Computed values

Task: estimate the r²SCAN result for Zr4AuIn3 (space group P4/mmm).
Answer: states at Fermi level with spin-orbit coupling 0.57 per eV per atom

Q: What does r²SCAN give for Rh5VMg2B2 (space group #127)?
A: The elastic constant (C11) is 308 GPa, the elastic constant (C12) is 153 GPa, the elastic constant (C13) is 136 GPa, the elastic constant (C33) is 407 GPa, the elastic constant (C44) is 98.7 GPa and the elastic constant (C66) is 91.7 GPa.

Q: What does r2SCAN shifted to the HSE06 gap give for ScLaSrO4 (space group #107)?
A: The refractive index at long wavelengths is 1.99, the electronic permittivity is 3.96, the refractive index at 589 nm is 2.03, the birefringence at long wavelengths is 0.035, the birefringence at 589 nm is 0.035 and the Abbe number is 37.

Task: estimate the r²SCAN result for IrY3B7 (space group #63).
Answer: interband ε2 (0.5 eV) 27, interband ε2 (0.75 eV) 29, interband ε2 (1 eV) 23, interband ε2 (1.25 eV) 17, interband ε2 (1.5 eV) 17 and interband ε2 (2 eV) 14

Task: estimate the r²SCAN result for Sc4Rh7Sn6 (space group Im-3m).
Answer: nearest neighbours (Rh–Sn) 2.66 Å and nearest neighbours (Sc–Rh) 3.01 Å

Q: What does r2SCAN shifted to the HSE06 gap give for Rh2O3(II)-type Ga2O3?
A: The onset of direct absorption at 1 per μm is 4.63 eV, the calculated onset above band gap is 0.33 eV, the onset of direct absorption at 10 per μm is 5.27 eV, the direct absorption at 589 nm is 0.00 per μm and the efficiency of an ideal solar cell 0.5 μm thick by direct absorption is 0.0 %.

Task: estimate the r²SCAN result for Au2NaFr2 (space group #15).
Answer: formation energy -0.25 eV/atom

Task: estimate the r2SCAN+rVV10 result for brushite (CaHPO4·2H2O).
Answer: electron mass within layers 0.51 m_e, electron density of states mass 0.50 m_e, effective density of conduction states at 300 K 9e+18 per cm³, distance to the next conduction band 1.78 eV, hole mass 12 m_e and hole mass within layers 8.0 m_e

Task: estimate the r²SCAN result for Be13Mg (space group #226).
Answer: volume 9.2 Å³/atom

Task: estimate the r²SCAN result for BaSnGe (space group P63/mmc).
Answer: interband ε2 (0.5 eV) 16, interband ε2 (0.75 eV) 13, interband ε2 (1 eV) 13, interband ε2 (1.25 eV) 13, interband ε2 (1.5 eV) 15 and interband ε2 (2 eV) 18

Q: What does r²SCAN give for HgRhTeO6 (space group C2/c)?
A: The magnetisation is 0.10 T.

Task: estimate the r²SCAN result for FeCrGe2 (space group #4).
Answer: states at the Fermi level per eV per atom of its element (Cr 3d) 0.37, states at the Fermi level per eV per atom of its element (Fe 3d) 0.55, states at the Fermi level per eV per atom of its element (Ge 4s) 0.008 and states at the Fermi level per eV per atom of its element (Ge 4p) 0.064

Q: What does r²SCAN give for CuSc (space group #63)?
A: The states at the Fermi level per eV per atom of its element (Sc 3d) is 1.06 and the states at the Fermi level per eV per atom of its element (Cu 3d) is 0.064.

Task: estimate the r2SCAN+SOC result for Tc2CuTlO8 (space group #12).
Answer: valence spin splitting 0.00 meV, valence spin splitting coefficient α 0.00 eV Å, conduction spin splitting 0.00 meV and conduction spin splitting coefficient α 0.00 eV Å

Q: What does r²SCAN give for AlGaZn2Ti2 (space group #187)?
A: The electrons per atom (filled shells, Ga 4p) is 3.1, the band centre from the Fermi level (filled shells, Ga 4p) is -3.29 eV, the electrons per atom (filled shells, Al 3p) is 3.0 and the band centre from the Fermi level (filled shells, Al 3p) is -3.17 eV.

Q: What does r²SCAN give for Sn3Rh9Y3P2 (space group #189)?
A: The nearest neighbours (Rh–P) is 2.39 Å, the nearest neighbours (Rh–Sn) is 2.71 Å and the nearest neighbours (Y–Rh) is 2.87 Å.